First-principles data

We ran r²SCAN+rVV10 on RhAuO$_2$ (R$\bar{3}$m) and found that its ΔH$_f$ is -0.68 eV per atom.

When Ag$_2$Rb$_3$O$_4$ (Cmcm) is calculated with r2SCAN, the ΔH$_f$ is -0.89 eV per atom.

When L10 NiMn (P4/mmm) is calculated with PBE, the ΔH$_f$ is -0.15 eV per atom.

We ran r2SCAN on Cu2MnO4 (Imma) and found that its ΔH$_f$ is -1.27 eV per atom.

When CePd2P2 (I4/mmm) is calculated with r2SCAN, the ΔH$_f$ is -1.06 eV per atom.

We ran r2SCAN on Mn$_4$ZrSc (P$\bar{3}$m1) and found that its ΔH$_f$ is -0.15 eV per atom.

We ran r²SCAN+rVV10 on K2TlTaS4 (Ama2) and found that its ΔH$_f$ is -1.23 eV per atom.

We ran r²SCAN+rVV10 on Cs2AgAuCl6 (I4/mcm) and found that its ΔH$_f$ is -1.28 eV per atom.

When CoO(OH) (cobalt(III) oxyhydroxide) (Fdd2) is calculated with r2SCAN, the ΔH$_f$ is -1.23 eV per atom.

We ran r2SCAN on LaOBr (lanthanum oxybromide) (P4/nmm) and found that its ΔH$_f$ is -3.31 eV per atom.

We ran r2SCAN on Be$_3$RbH$_7$ (C2) and found that its ΔH$_f$ is -0.16 eV per atom.

When LuOF (lutetium oxyfluoride) (F$\bar{4}$3m) is calculated with HSE06, the ΔH$_f$ is -3.89 eV per atom.